Computed values

Crystal; System; Theory; Remark; Highest local vibrational mode frequency of the defect (harmonic, frozen host) [cm^-1]; net atomic charge of that F from Bader analysis [e]
a-InGaZnO4 (cooled at 270 K/ps) with interstitial F; fluoride-type F with nearest neighbors Ga and In at 2.02 and 2.32 Å, defect in the -1 state; r²SCAN; a learned potential made the glass; 322; -0.82